First-principles data

We ran optB88-vdW on NbTiMoN3 [Amm2] ((001) biaxial strain, ε = +1.6%) and found that its near-Fermi-level density of states (DOS, window half-width ≈ 0.2 eV) is 0.114 states/eV per atom, its strain-induced change in total energy is 11.71 meV atom⁻¹ and its average in-plane stress (tensile positive) is 11.14 GPa.
We ran DFT (LDA) on ordered Ta0.5Nb0.5P [Pmm2] and found that its near-Fermi-level density of states (DOS, window half-width ≈ 0.2 eV) is 0.187 states/eV per atom.
We ran DFT-PBE on TaAsI [P3m1] and found that its near-Fermi-level density of states (DOS, window half-width ≈ 0.2 eV) is 0.682 states/eV per atom and its avg. Fermi velocity vF is 4.111 10⁵ m/s.
When TaWS4 [Cm] is calculated with r2SCAN+rVV10, the near-Fermi-level density of states (DOS, window half-width ≈ 0.2 eV) is 0.379 states/eV per atom.
We ran DFT-PBEsol on rutile tungsten dioxide (-3% (110) biaxial strain, out-of-plane dimension fixed) and found that its near-Fermi-level density of states (DOS, window half-width ≈ 0.2 eV) is 0.206 states/eV per atom and its average in-plane stress (tensile positive) is -29.79 GPa.
When VPtTe4 [P2/m] (+1.5% uniaxial strain along [001], other dimensions held) is calculated with PBE+D3(BJ), the near-Fermi-level density of states (DOS, window half-width ≈ 0.2 eV) is 0.577 states/eV per atom, the spin polarisation of the electronic states near the Fermi level is 45.05 %, the maximum local spin moment is 1.623 μ_B, the strain-induced change in total energy is 1.582 meV atom⁻¹ and the uniaxial stress (tension positive) is 1.384 GPa.
We ran revPBE on YHf2Zr [Pmm2] (+1.2% [001] uniaxial strain) and found that its near-Fermi-level density of states (DOS, window half-width ≈ 0.2 eV) is 0.883 states/eV per atom, its avg. Fermi velocity vF is 2.698 10⁵ m/s, its strain-induced change in total energy is 1.225 meV atom⁻¹ and its uniaxial stress (tension positive) is 1.279 GPa.
When Ru2IrNi2Al5 [P4mm] ((001) biaxial strain, ε = +1.5%) is calculated with DFT-PBE, the near-Fermi-level density of states (DOS, window half-width ≈ 0.2 eV) is 0.450 states/eV per atom.